Calculated properties

compound  symmetry  case  functional  remark  activation energy for diffusion with a frozen-in vacancy concentration [eV]
CZr  Fm-3m, #225  vacancy-assisted iridium migration, replacing carbon, with a carbon-site vacancy as its partner  r2SCAN meta-GGA  this method missed its lab check  2.45
Al3Ni2  P-3m1, #164  vacancy-assisted sodium migration, replacing nickel, with a nickel-site vacancy as its partner  r2SCAN meta-GGA  this method missed its lab check; an upper bound  1.38
AlRh  Pm-3m, #221  vacancy-assisted platinum migration, replacing rhodium, with a rhodium-site vacancy as its partner  RPBE on r2SCAN geometries  the same calculation in r2SCAN missed its lab check; an upper bound  3.01